- GdH2 (space group Fm-3m): r²SCAN swelling with the H, against the emptied crystal 6.1 %, mean binding energy of the H 1.14 eV, energy above rivals with all the H removed 64 meV per atom, size of the swelling with its H 6.14 %
- RhAs₂ (rhodium diarsenide) (space group P2₁/c, #14): HSE computed least direct gap 0.75 eV, computed band gap with spin-orbit coupling 0.69 eV [experiment: optical gap 1.15 eV (powder, 298 K, diffuse reflectance), optical gap 1.15 eV (300 K, direct)]
- PtSnTe (space group P2₁3, #198): r²SCAN density 10.46 g/cm³, energy above competing phases 14 meV/atom, cohesive energy 4.29 eV/atom
- Ba₄S₃Cl (space group Cmmm, #65): r²SCAN formation energy -2.38 eV per atom